First-principles data

Formula, System, Theory, Remark, "Adsorption energy for molecular (undissociated) adsorption, negative if favorable [eV]"
amorphous Al2O3 film surface with an areal OH density of 7.2/nm², "tricarbonyl(trimethylenemethane)ruthenium adsorbed on a full inhibitor layer of (dimethylamino)trimethylsilane (bound by SiMe3(NMe2) + H* → SiC3H9* + C2H7N; 2.7 per nm²), less one molecule per cell,, 1.11 nm² supercell", ωB97M-V//r²SCAN+rVV10, not checked against measurements; one patch of a glass that a learned potential made; the slab has a lower form, -0.84